{"compound": "(001)Si/HfO2 structure", "system": "O atom (bonded to 3 Hf at 2.03 to 2.16 Å; 7.2 Å into the amorphous HfO2 from the interface) in a stack", "method": "HSE06 ΔSCF", "remark": "atoms' shifts narrowly missed their lab check; one small model of the interface", "ΔBE(O 1s) vs. the amorphous HfO2 interior mean [eV]": -0.25}
{"compound": "amorphous InGaZnO4 with an amorphous Al2O3 overlayer", "system": "O atom (bonded to 1 Ga at 1.87 Å and 2 In at 2.07 to 2.15 Å; 1.3 Å into the amorphous InGaZnO4 from the interface) in a stack", "method": "r2SCAN ΔSCF on HSE06 geometries", "remark": "atoms' shifts narrowly missed their lab check; one small model of the interface", "ΔBE(O 1s) vs. the amorphous InGaZnO4 interior mean [eV]": -0.12}
{"compound": "Ir(111)-(2×2) with 0.25 ML of O in fcc sites", "system": "O atom (bonded to H, and to Ir of the surface) of intact adsorbed OH, adsorbate coverage of 0.98 per nm²", "method": "PBEsol ΔSCF on r2SCAN+rVV10 geometries", "remark": "not checked against measurements", "O 1s BE shift from O with 2 bonded H neighbors in H2O vapor (WF of the adsorbate-free surface added) [eV]": -4.51}
{"compound": "alpha-aluminum(III) oxide", "system": "C replacing Al next to C replacing Al, charge -2, atom: O with 3 Al at 1.74 to 1.82 Å, 2.0 Å from the defect", "method": "PBEsol ΔSCF on r2SCAN geometries", "remark": "such values missed their lab check", "ΔBE(O 1s) vs. defect-free bulk [eV]": -1.99}
{"compound": "HfSiO4", "space_group": "I41/amd", "system": "vacancy of Si next to interstitial H, charge -3, atom: O with 1 H at 0.98 Å and 2 Hf at 2.04 to 2.16 Å, 1.0 Å from the defect", "method": "HSE06 ΔSCF on r2SCAN geometries", "remark": "such values missed their lab check", "ΔBE(O 1s) vs. defect-free bulk [eV]": -1.22}
{"compound": "hydroxylated monoclinic HfO2(-111), with 2.3 terminal OH and 2.3 bridging OH per nm²", "system": "O atom (in HMoO3; bonded to H and Mo) of the adsorbed product of the step O-MoO2Cl* + H2O → O-MoO2(OH)* + HCl (earlier: MoO2Cl2 binds at O-H and loses Cl as HCl), coverage 0.76 per nm²", "method": "PBEsol ΔSCF on r2SCAN+rVV10 geometries", "remark": "not checked against measurements; the product may have lower forms", "O 1s core-level shift (CLS) from the line of O bound to Mo in gas-phase MoO2Cl2 [eV]": -1.00}
{"compound": "HfO2/SiO2 on (001) Si0.75Ge0.25 coherently strained to silicon", "system": "O atom (bonded to 2 Si at 1.65 to 1.66 Å with an angle of 139°; 2.6 Å from the defect's centre; 2.9 Å into the amorphous SiO2 from the Si0.75Ge0.25/SiO2 interface at the channel's upper face) at an O vacancy (charge 0; 2.2 Å into the amorphous SiO2 from the Si0.75Ge0.25/SiO2 interface at the channel's upper face) in a stack", "method": "PBEsol ΔSCF on HSE06 geometries", "remark": "atoms' shifts narrowly missed their lab check; one small model of the interface; the alloy is an ordered stand-in", "O 1s BE shift vs. the same atom without the defect [eV]": -0.39, "O 1s core-level shift in the initial-state approximation, with respect to the same atom in the absence of the defect [eV]": -0.09, "final-state (screening) contribution to the O 1s binding energy shift relative to the same atom in the defect-free structure [eV]": -0.30}
{"compound": "HfO2/SiO2 on Si(110)", "system": "O atom (bonded to 1 H at 0.97 Å and 2 Hf at 2.08 to 2.10 Å; bonded to the added H; 1.6 Å into the amorphous HfO2 from the SiO2/HfO2 interface nearest the channel's lower face) at interstitial H (charge +1; 1.0 Å into the amorphous HfO2 from the SiO2/HfO2 interface nearest the channel's lower face) in a stack", "method": "PBEsol ΔSCF on HSE06 geometries", "remark": "atoms' shifts narrowly missed their lab check; one small model of the interface; includes this model's interface dipole", "O 1s core-level shift (CLS) referenced to the mean binding energy within the a-SiO2 on the channel's upper side in the absence of the defect [eV]": 0.43, "initial-state part of the O 1s shift (relative to the mean line inside the amorphous SiO2 on the channel's upper face without the defect) [eV]": 0.78, "final-state (screening) part of the O 1s shift (relative to the mean line inside the amorphous SiO2 on the channel's upper face without the defect) [eV]": -0.35}
{"compound": "rutile SnO2", "space_group": "P42/mnm", "system": "interstitial H, charge +1, atom: O with 1 H at 0.99 Å and 3 Sn at 2.19 to 2.21 Å, 1.0 Å from the defect", "method": "HSE06 ΔSCF on r2SCAN geometries", "remark": "such values missed their lab check", "ΔBE(O 1s) vs. defect-free bulk [eV]": 2.60}
{"compound": "orthorhombic Hf0.5Zr0.5O2 film between (001)-oriented tungsten electrodes, with 6.0 extra oxygen atoms per square nanometer", "system": "O atom (bonded to 1 W at 1.92 Å and 2 Zr at 2.09 Å; 1.7 Å into the orthorhombic Hf0.5Zr0.5O2 from the electrode's outer plane that the polarization points towards) in a stack", "method": "LAK ΔSCF on r2SCAN geometries", "remark": "atoms' shifts narrowly missed their lab check; one small model of the interface; the stack has a lower, rebuilt form; the shift's zero is unsure by a few tenths of an eV", "ΔEB(O 1s) relative to the average at 3–5.5 Å from the metal in orthorhombic Hf0.5Zr0.5O2 [eV]": -0.36}
{"compound": "CH3-terminated amorphous SiO2 (4.1 Si-CH3 nm⁻²)", "system": "O atom (in O4Ru; bonded to Ru, and to C of the surface) of reacted RuO4 (turned into CH3O4Ru (with CH3 from the slab, on Si)), adsorbate coverage of 0.69 per nm²", "method": "r2SCAN ΔSCF on r2SCAN+rVV10 geometries", "remark": "not checked against measurements; one small patch, and a learned potential made the glass; other products may be lower; less sure, as electrons probably drifted into a level that the hole pulls down", "O 1s core-level shift (CLS) from the line of O bound to Ru in gas-phase RuO4 [eV]": -1.76, "O 1s BE shift due to final-state effects, referenced to O bound to Ru in RuO4 vapor [eV]": -0.42}
{"compound": "amorphous In-Ga-Zn oxide (In:Ga:Zn = 2:1:2)", "system": "O atom (neighbours Ga at 1.84 Å (which has 4 O), Zn at 2.09 Å (4 O), In at 2.23 Å (6 O), In at 2.30 Å (6 O)), defect-free, quenched sample 4", "method": "r2SCAN ΔSCF", "remark": "not checked against measurements; a learned potential made the glass", "O 1s chemical shift in binding energy, referenced to the average of all O sites in the defect-free film [eV]": 0.10}
{"compound": "bare Ru(0001)", "system": "O atom (in C13H17HfO; bonded to C and Hf, and to Ru of the surface) of reacted Hf(MeCp)2Me(OMe) (split into C13H17HfO (on Ru) and CH3 (on Ru)), coverage 0.63 per nm²", "method": "r2SCAN ΔSCF on r2SCAN+rVV10 geometries", "remark": "not checked against measurements; other products may be lower", "core-level O 1s binding-energy shift (relative to O bonded to C and Hf in gaseous Hf(MeCp)2Me(OMe), after adding the adsorbate-free surface's work function) [eV]": 0.30, "initial-state part of the O 1s shift (relative to O bonded to C and Hf in gaseous Hf(MeCp)2Me(OMe), after adding the adsorbate-free surface's work function) [eV]": 2.62, "final-state (screening) part of the O 1s shift (relative to O bonded to C and Hf in gaseous Hf(MeCp)2Me(OMe), after adding the adsorbate-free surface's work function) [eV]": -2.32}
{"compound": "bixbyite In2O3", "space_group": "Ia-3", "system": "interstitial F, charge -1, atom: O with 4 In at 2.09 to 2.32 Å and 1 F at 2.45 Å, 2.4 Å from the defect", "method": "HSE06 ΔSCF on r2SCAN geometries", "remark": "such values missed their lab check", "ΔBE(O 1s) vs. defect-free bulk [eV]": -0.70}
{"compound": "SiO2/4H-SiC (polar faces)", "system": "O atom (bonded to 2 Si at 1.67 to 1.68 Å with an angle of 120°; 5.9 Å from the defect's centre; 1.0 Å into the amorphous SiO2 from the interface at the Si face (0001) of 4H-SiC) at interstitial H (charge -1; 4.7 Å into the amorphous SiO2 from the interface at the C face (000-1) of 4H-SiC) in a stack", "method": "r2SCAN ΔSCF on HSE06 geometries", "remark": "atoms' shifts narrowly missed their lab check; one small model of the interface", "O 1s BE shift vs. the same atom without the defect [eV]": -0.51}
{"compound": "clean (111) surface of copper", "system": "O atom (in C5CrO5; bonded to C; one of 5 alike) of reacted Cr(CO)6 (split into C5CrO5 (on Cu) and CO (on Cu)), adsorbate coverage of 1.14 per nm²", "method": "RPBE ΔSCF on r2SCAN+rVV10 geometries", "remark": "not checked against measurements; other products may be lower", "O 1s binding energy shift relative to O bonded to C in gas-phase Cr(CO)6 (work function of the adsorbate-free surface added) [eV]": -2.93}
{"compound": "amorphous InGaZnO4 (a-InGaZnO4)", "system": "O atom (neighbours Ga at 1.85 Å (which has 3 O), In at 2.07 Å (6 O), In at 2.08 Å (5 O); 2.69 Å from the defect) at an O vacancy holding one H (charge +1; as H on metal; the missing O was bonded to 2 Ga and 1 Zn; nearest metals Ga at 1.8 Å, Zn at 2.0 Å, Ga at 2.8 Å, In at 2.9 Å and In at 3.4 Å)", "method": "LAK ΔSCF on r2SCAN geometries", "remark": "not checked against measurements; a learned potential made the glass; includes a lasting rearrangement of the glass; without the cell's charged background, about 0.2 eV higher per unit of positive charge", "O 1s chemical shift in binding energy, referenced to the average of all O sites in the defect-free film [eV]": 0.19}
{"compound": "amorphous 10:1:1 indium-gallium-zinc oxide", "system": "O atom (of those within 4 Å) whose 1s level changes most at an O vacancy (charge 0)", "method": "HSE06 ΔSCF on r2SCAN geometries", "remark": "not checked against measurements; a learned potential made the glass; most sites may ionize in a larger cell; some sites include a lasting rearrangement of the glass", "O 1s BE shift vs. the defect-free film's O mean (average of 14 sites) [eV]": 0.06, "O 1s binding energy minus its mean over O atoms in the defect-free film, lowest of 14 sites [eV]": -0.61, "O 1s BE shift vs. the defect-free film's O mean (highest of 14 sites) [eV]": 0.55, "1σ spread of the O 1s core-level binding-energy shift over 14 sites [eV]": 0.41, "relative O 1s binding energy (O mean in the defect-free film set to zero), mean across the 3 sites with 2 In + 1 Ga coordination [eV]": 0.35, "avg. ΔBE(O 1s) (5 sites bonded to 4 In, vs. mean O BE of the defect-free film) [eV]": 0.01}
{"compound": "hydroxylated wurtzite ZnO(0001) (5.6 bridging OH/nm²)", "system": "O atom (bonded to H and C, and to Zn of the surface; donating an H bond to O) of intact adsorbed MeOH, adsorbate coverage of 0.92 per nm²", "method": "r2SCAN ΔSCF on r2SCAN+rVV10 geometries", "remark": "not checked against measurements; the slab has an unscreened polarization field; a bond of the surface opens", "O 1s core-electron binding energy shift (ΔCEBE) relative to O bonded to H and C in an isolated methanol molecule [eV]": -3.09, "initial-state part of the O 1s shift (relative to O bonded to H and C in gaseous MeOH) [eV]": -0.74, "final-state (screening) part of the O 1s shift (relative to O bonded to H and C in gaseous MeOH) [eV]": -2.35}
{"compound": "clean (111) surface of aluminum", "system": "O atom (bonded to C, and to Al of the surface; accepting an H bond from O) of intact adsorbed acetylacetone (enol), adsorbate coverage of 0.91 per nm²", "method": "RPBE ΔSCF on r2SCAN+rVV10 geometries", "remark": "not checked against measurements", "core-level O 1s binding-energy shift (relative to O bonded to C in gaseous Hacac, after adding the adsorbate-free surface's work function) [eV]": -1.80}
{"compound": "bare RuAl(110) surface", "system": "O atom (bonded to C and Si, and to Al of the surface; one of 2 alike) of intact adsorbed Si(OEt)4, adsorbate coverage of 1.00 per nm²", "method": "RPBE ΔSCF on r2SCAN+rVV10 geometries", "remark": "not checked against measurements; at best metastable, as a reacted form is lower", "core-level O 1s binding-energy shift (relative to O bonded to C and Si in gaseous Si(OEt)4, after adding the adsorbate-free surface's work function) [eV]": -1.38}
{"compound": "Al2O3 on (0001) Al0.25Ga0.75N", "system": "O atom (bonded to 3 Al at 1.76 to 1.93 Å; 4.4 Å from the defect's centre; 1.4 Å into the amorphous Al2O3 from the interface at the N face (000-1) of Al0.25Ga0.75N) at an O vacancy (charge +2; 1.1 Å into the amorphous Al2O3 from the interface at the N face (000-1) of Al0.25Ga0.75N) in a stack", "method": "r2SCAN ΔSCF on HSE06 geometries", "remark": "atoms' shifts narrowly missed their lab check; one small model of the interface; the glass has partly ordered; includes a wider rearrangement of the stack; not converged with the cell's size", "ΔEB(O 1s) referenced to the average line position inside the a-Al2O3 layer without the defect [eV]": 0.30}
{"compound": "amorphous ternary oxide containing gallium and zinc in a mole ratio of 1 to 5", "system": "O atom (neighbours Ga at 1.84 Å (which has 4 O), Zn at 1.87 Å (3 O), Zn at 1.94 Å (4 O); 2.41 Å from the defect) at an O vacancy (charge +2; the missing O was bonded to 1 Ga and 3 Zn; nearest metals Zn at 2.1 Å, Zn at 2.2 Å, Zn at 2.3 Å, Ga at 2.4 Å and Zn at 3.5 Å)", "method": "HSE06 ΔSCF on r2SCAN geometries", "remark": "not checked against measurements; a learned potential made the glass; includes a lasting rearrangement of the glass; without the cell's charged background, about 0.2 eV higher per unit of positive charge", "O 1s chemical shift in binding energy, referenced to the average of all O sites in the defect-free film [eV]": 0.42}
{"compound": "(001)Si/SiO2 structure", "system": "O atom (bonded to 2 Si at 1.62 to 1.64 Å with an angle of 118°; 2.7 Å from the defect's centre; 4.8 Å into the amorphous SiO2 from the interface) at an O vacancy (charge 0; 3.1 Å into the amorphous SiO2 from the interface) in a stack", "method": "PBEsol ΔSCF on HSE06 geometries", "remark": "atoms' shifts narrowly missed their lab check; one small model of the interface", "O 1s BE shift vs. the same atom without the defect [eV]": -0.35, "O 1s core-level shift in the initial-state approximation, with respect to the same atom in the absence of the defect [eV]": -0.10, "final-state (screening) contribution to the O 1s binding energy shift relative to the same atom in the defect-free structure [eV]": -0.25}